Task: estimate the r2SCAN result for tetragonal AgZn₂AlS₄ (space group I4̄2m, tetragonal).
Answer: max. principal κ_L (300 K, BTE, r2SCAN) 4.69 W m⁻¹ K⁻¹ and κ_L(isotopically pure)/κ_L(natural) − 1 (r2SCAN, 300 K) 1.8 %

Task: estimate the r2SCAN result for L21 Cu₂MnAl.
Answer: imaginary part of the interband dielectric function averaged over 800–2500 nm 12.2, spectrally averaged (700–1350 nm) volume-normalised absorption of a small nanosphere in water 4.6 μm² per μm³ and spectrally averaged (400–700 nm) volume-normalised absorption of a small nanosphere in water 25.4 μm² per μm³

Task: estimate the r2SCAN result for orthorhombic CsTbCdSe₃ (space group Cmcm, orthorhombic).
Answer: a-axis lattice thermal conductivity at 300 K (r2SCAN, phonon BTE) 1.64 W m⁻¹ K⁻¹, κ_ph(300 K) parallel to b from the Peierls–Boltzmann equation at the r²SCAN level 0.43 W m⁻¹ K⁻¹, phonon thermal conductivity along the c axis at 300 K from r2SCAN Boltzmann transport calculations 1.04 W m⁻¹ K⁻¹, cutoff MFP giving half of the total lattice thermal conductivity at 300 K by the BTE with the r2SCAN meta-GGA 9.2 nm, isotope-pure κ_ph at T = 300 K, averaged over directions (BTE, r2SCAN) 1.05 W m⁻¹ K⁻¹ and four-phonon contribution to the total scattering rate of heat-carrying phonons at 300 K (BTE, r2SCAN) 19.3 %

Task: estimate the r2SCAN result for a (101) slab of orthorhombic CaAgZn (space group Pnma, orthorhombic).
Answer: electron work function 2.97 eV

Q: What does r²SCAN+U give for triclinic Fe₄Ti₂O₉ (space group P1, triclinic)?
A: The elastic shear modulus is 63 GPa and the Young's modulus of elasticity is 170 GPa.

Q: What does r²SCAN+U give for orthorhombic NdCrO₃ (space group Pnma, orthorhombic)?
A: The enthalpy of formation is -3.16 eV per atom.

Q: What does Boltzmann equation in r²SCAN, with Sr's mass set to 40.1 give for Sr3Sn2O7 (space group Cmc21) (temperature: 300, mass of: Sr, mass: 40.1)?
A: The wave-like tunneling fraction of the lattice thermal conductivity at 300 K from the Boltzmann transport equation in r2SCAN with the mass of one element altered is 26.46 %, the four-phonon contribution to the total scattering rate of heat-carrying phonons at 300 K with one element's mass modified (BTE, r2SCAN) is 14.6 %, the Λ_50 at 300 K (phonon BTE, r2SCAN, mass of one element changed) is 22.1 nm, the lattice thermal conductivity along the a axis at 300 K from the Boltzmann transport equation in r2SCAN with the atomic mass of one element changed is 2.36 W m⁻¹ K⁻¹, the κ_L along b at 300 K (r2SCAN, phonon BTE, modified mass for one element) is 2.95 W m⁻¹ K⁻¹ and the κ_ph ∥ c (300 K, phonon BTE, DFT-r2SCAN, modified mass for one element) is 3.10 W m⁻¹ K⁻¹.

Task: estimate the Boltzmann equation in r²SCAN result for trigonal BaZrTeO₆ (space group P3̄1c, trigonal).
Answer: fractional contribution of intermode tunnelling to κ_ph at T = 300 K from the phonon Boltzmann equation in r2SCAN 5.75 %, highest-to-lowest directional ratio of lattice thermal conductivity κ_l at 300 K obtained by solving the BTE with r2SCAN force constants 1.62, lattice thermal conductivity along the least conductive direction at 300 K (BTE, r2SCAN) 2.78 W m⁻¹ K⁻¹, average frequency-normalised phonon linewidth at 300 K (Boltzmann transport, r2SCAN) 1.45 % and orientationally averaged κ_lat at 300 K from r2SCAN 3.93 W m⁻¹ K⁻¹

Q: What does r2SCAN give for a (512̄) slab of monoclinic CuCdAlTe₃ (space group Cm, monoclinic)?
A: The E_surf is 0.35 J/m2.

Task: estimate the r2SCAN result for CaBe2Ge2-type SrPd₂Sb₂.
Answer: imaginary part of the interband dielectric function averaged over 800–2500 nm 34.9, spectrally averaged (700–1350 nm) volume-normalised absorption of a small nanosphere in water 5.9 μm² per μm³ and spectrally averaged (400–700 nm) volume-normalised absorption of a small nanosphere in water 30.3 μm² per μm³

Task: estimate the r2SCAN result for a (110) slab of tetragonal Zr₂Co₂Pb (space group P4/mbm, tetragonal).
Answer: electron work function 4.05 eV

Task: estimate the r2SCAN result for a (201) slab of monoclinic SrCu₃As₂ (space group C2/m, monoclinic).
Answer: E_surf 0.76 J/m2

Q: What does r²SCAN, with independent particles give for orthorhombic MgZr₂N₃ (space group Pnma, orthorhombic)?
A: The film extinction coefficient at 193 nm is 1.48, the film n at 193 nm is 2.42 and the thickness needed to block 193 nm light to OD 3 is 70 nm.

Q: What does r2SCAN give for orthorhombic Nb₄SiC₂ (space group Cmcm, orthorhombic)?
A: The ratio of the second-largest to the largest principal plasma energy is 0.93, the flat-surface absorptance averaged over the solar spectrum is 41 %, the visible light transmittance of a film 10 nm thick is 19 %, the plasmonic figure of merit −ε′/ε″ at 633 nm is 0.00, the 633 nm reflectivity is 59 % and the variation of reflectance R with polarisation at 633 nm is 8 points.

Task: estimate the r²SCAN with the gap of HSE06, with independent particles result for rhombohedral Sc₆ReO₁₂ (space group R3̄, rhombohedral).
Answer: film extinction coefficient at 248 nm 0.87 and film n at 248 nm 2.30

Q: What does r2SCAN give for AgSc5S8 (space group F-43m)?
A: The compression modulus is 76 GPa.

Q: What does r2SCAN give for triclinic V₁₃Re₂ (space group P1̄, triclinic)?
A: The enthalpy of formation is -0.17 eV per atom.

Q: What does r²SCAN+rVV10 give for tetragonal Sr₅Si₂Bi (space group I4/mcm, tetragonal) (remark: the magnetic order is undecided)?
A: The net magnetization is 0.12 μB per atom.

Task: estimate the r2SCAN result for a (101̄1) slab of rhombohedral Y₂Fe₁₂Co₅ (space group R3̄m, rhombohedral).
Answer: E_surf 2.02 J/m2

Task: estimate the r²SCAN with the coupling to phonons result for triclinic Ag₅Au₄Sn (space group P1̄, triclinic).
Answer: r2SCAN Sommerfeld coefficient 8.64 mJ/(mol K²)

Q: What does r²SCAN+U give for wolframite-type MnWO₄?
A: The min. optical phonon freq. (Γ point) is 90 cm^-1.

Q: What does r²SCAN+DMFT at 600 K with a fixed double counting, paramagnetic, from the conductivity under 0.5 eV give for orthorhombic Mn₃Fe₂SiC (space group Cmcm, orthorhombic)?
A: The plasma energy from the DMFT conductivity integrated up to 0.5 eV is 3.71 eV.

Q: What does r2SCAN give for orthorhombic La₂Fe₂S₅ (space group Cmc2₁, orthorhombic)?
A: The compression modulus is 78 GPa.

Task: estimate the r²SCAN+U result for trigonal Mn₂V₃O₈ (space group P31c, trigonal).
Answer: volume per atom 11.1 Å3/atom